| Compound | Space group | System | Theory | Remark | Result |
|---|---|---|---|---|---|
| LaCaN₃ | I4₁md, No. 109 | - | r2SCAN | - | bulk modulus 107 GPa |
| Al₂Zn₂Se₅ | P2₁, No. 4 | arsenic replacing selenium | the study of a defect (r²SCAN, along one configuration coordinate) | - | room-temperature width of the acceptor's emission band 0.35 eV; defect's Huang-Rhys factor 15.2 |
| Sn₃Ca₉Na₂O₄ | Cmmm, No. 65 | (021) surface | r²SCAN+rVV10 | - | work function 2.43 eV |
| Ag₃DyTe₃ | R3̄, No. 148 | - | r²SCAN+rVV10 | 4f moments left out | magnetic moment 0.00 μB/atom |
| CoInTe2 | C2 | - | HSE06 | - | calculated least direct gap 0.62 eV |
| InLi₂Te₂ | P3̄m1, No. 164 | (112̄2) surface | r2SCAN | - | surface energy 0.20 J/m2 |
| CaReO4 | I41/a | - | r2SCAN | - | largest atomic moment 0.32 μB; magnetisation 0.00 T; lead of parallel spins over the best other order -9 meV per magnetic atom |
| PaCa₂N₃ | Cmcm, No. 63 | - | HSE06 | - | calculated band gap 1.75 eV |
| Y₅CSe₄ | I4/m, No. 87 | - | r2SCAN | - | density 5.67 g/cm³; energy above competing phases 29 meV/atom; cohesive energy 5.61 eV/atom; states at Fermi level 0.43 per eV per atom |
| LiAlSiTe4 | I-4 | - | r²SCAN+rVV10 | - | formation energy -0.49 eV/atom |
| Mg5Ta4O15 | P3c1 | - | HSE06 | - | volume 10.8 Å³/atom |
| CuTlO₂ | Cmcm, No. 63 | - | r²SCAN+rVV10 | - | bulk modulus 43 GPa |
| RaGa4O7 | P63/m | - | HSE06 | - | calculated band gap 4.69 eV |
| PbPd₆Mn₃ | P4/mmm, No. 123 | (001) surface | r2SCAN | on the Pd side of (001), next to Pd | barrier to splitting adsorbed H2S in r2SCAN 0.12 eV; transition-state energy for splitting H2S in r2SCAN -0.4 eV |
| GaRh₂Sc | Fm3̄m, No. 225 | - | r2SCAN | - | magnetic moment 0.00 μB/atom |
| Au₁₇OsZr₃₆C₁₈ | P6̄m2, No. 187 | - | r2SCAN | - | magnetic moment 0.00 μB/atom |